CO2* → CO* + O* on Ir(111) at a CO precoverage of 7.8 nm⁻², A = 1.03 nm² by harmonic transition-state theory on rev-vdW-DF2 (remark: this method missed its lab check on clean surfaces' barriers; the layer rearranges into a higher form than its reference, and a lower one may exist) → lg(k_fwd/s⁻¹) at 200 °C 1.4, lg(k_fwd/s⁻¹) at 300 °C 3.1, lg(k_fwd/s⁻¹) at 400 °C 4.3, log10(k_rev/s⁻¹) at 300 °C, per site at unit coverages 4.2, log10(reaction probability per collision from the gas) at 300 °C, site blocking by the layer ignored -10.2
reaction Rh(MeCp)(chd)* → Rh(chd)* + (MeCp)* on Rh(111) precovered with 1.3 (MeCp) per nm², 1.57 nm² cell, chd: 1,3-cyclohexadiene by harmonic transition-state theory on r²SCAN+rVV10//rev-vdW-DF2 (remark: the same calculation in rev-vdW-DF2 missed its lab check on clean surfaces' barriers; the saddle is mainly another motion than the bond's breaking; the slab's lower magnetic state isn't used; may be too fast, as any rise to the separated fragments isn't counted) → lg(k_fwd/s⁻¹) at 200 °C 6.4, lg(k_fwd/s⁻¹) at 300 °C 7.3, lg(k_fwd/s⁻¹) at 400 °C 7.9
conversion of adsorbed HCOOH to adsorbed HCOO plus adsorbed hydrogen on Ru(10-15) covered beforehand by 1.2 DMPD per nm², 1.69 nm² cell, dmpd: 2,4-dimethylpentadienyl by harmonic transition-state theory on r²SCAN+rVV10//rev-vdW-DF2 (remark: the same calculation in rev-vdW-DF2 missed its lab check on clean surfaces' barriers) → lg(k_fwd/s⁻¹) at 200 °C 11.1, lg(k_fwd/s⁻¹) at 300 °C 11.6, lg(k_fwd/s⁻¹) at 400 °C 12.0, log10(k_rev/s⁻¹) at 300 °C, per site at unit coverages -1.1
the reaction Mo((CH3)3CN)2(N(CH3)2)2* → Mo((CH3)3CN)2(N(CH3)2)* + N(CH3)2* on Mo(321) precovered with 3.0 N(CH3)2 per nm², 1.67 nm² cell by harmonic transition-state theory on r²SCAN+rVV10//rev-vdW-DF2 (remark: the same calculation in rev-vdW-DF2 missed its lab check on clean surfaces' barriers; the program warned about an electronic state; an adsorbed state may be short-lived; may be too fast, as any rise to the separated fragments isn't counted) → lg(k_fwd/s⁻¹) at 200 °C 0.7, lg(k_fwd/s⁻¹) at 300 °C 1.6, lg(k_fwd/s⁻¹) at 400 °C 2.2